DFT results

[HSE06] Si, Cu(i) center, charge 0, spin 1/2, about Td symmetry, nucleus: Si with 4 Si at 2.36 to 2.39 Å and 1 Cu at 2.71 Å, 2.71 Å from the atom with the most spin, mean of 6 alike (remark: probably depends on the cell's size; the isotropic part lacks core polarization): isotropic HFCC of ²⁹Si = -21.5 MHz, anisotropic HF interaction constant b for ²⁹Si (defined by A∥ = a + 2b) = -0.27 MHz
[HSE06] 4H-CSi, Ag(Si) center, 4H polytype, charge 0, spin 3/2, on the hexagonal site of Si, about C3v symmetry, nucleus: Si with 4 C at 1.85 to 1.89 Å, 3.13 Å from the atom with the most spin, mean of 3 alike (remark: the isotropic part lacks core polarization): isotropic HFCC of ²⁹Si = 5.33 MHz, anisotropic HF interaction constant b for ²⁹Si (defined by A∥ = a + 2b) = -0.31 MHz
[HSE06] β-N4Si3, O(N)-Si(N) pair, charge -1, spin 1/2, on the N site with 3 Si at a mean 1.74 Å and the N site with 3 Si at a mean 1.74 Å, about C1 symmetry, nucleus: Si with 3 N at 1.74 to 1.78 Å and 1 Si at 2.19 Å, 4.72 Å from the atom with the most spin (remark: the isotropic part lacks core polarization): isotropic HFCC of ²⁹Si = -244 MHz, anisotropic HF interaction constant b for ²⁹Si (defined by A∥ = a + 2b) = -15.8 MHz
[HSE06] zinc-blende GeSi, Tc(Si) center, an ordered alloy, charge 0, spin 1/2, about D2d symmetry, nucleus: Si with 4 Ge at 2.40 to 2.41 Å, 3.93 Å from the atom with the most spin, mean of 8 alike (remark: the isotropic part lacks core polarization): isotropic HFCC of ²⁹Si = -2.37 MHz, anisotropic HF interaction constant b for ²⁹Si (defined by A∥ = a + 2b) = -0.28 MHz
[HSE06] zircon-type HfO4Si, Si(Hf)-Y(Hf) pair, charge 0, spin 1/2, about Cs symmetry, nucleus: Si with 4 O at 1.59 to 1.65 Å, 3.1 Å from the atom with the most spin (remark: a lower, rearranged state exists; the isotropic part lacks core polarization): isotropic HFCC of ²⁹Si = 1.37 MHz, anisotropic HF interaction constant b for ²⁹Si (defined by A∥ = a + 2b) = -0.37 MHz